Computed values

Calculations on Ba2Cu2AlF11 in No. 145 with r2SCAN yield a gap slope with pressure of -6.9 meV/GPa, a calculated gap slope with log volume of 0.43 eV, a calculated least direct gap slope with log volume of 0.42 eV, a log moment slope with log volume of 0.01 and a hydrostatic bulk modulus of 61.7 GPa.

With r2SCAN, we obtain for PdIr2O6 in No. 150 a mean Bader charge (Pd) of 1.48 e, a mean Bader charge (Ir) of 1.90 e and a mean Bader charge (O) of -0.88 e.

With r2SCAN+rVV10, we obtain for Sr2P in No. 166 an interband ε2 (0.5 eV) of 5.4, an interband ε2 (0.75 eV) of 4.3, an interband ε2 (1 eV) of 3.9, an interband ε2 (1.25 eV) of 4.4, an interband ε2 (1.5 eV) of 3.7 and an interband ε2 (2 eV) of 2.6.

Calculations on Pt2In3 in P-3m1 with r2SCAN yield an absorption of a small sphere in water (400 to 700 nm) of 13 μm²/μm³ and an absorption of a small sphere in water (700 to 1350 nm) of 6.5 μm²/μm³.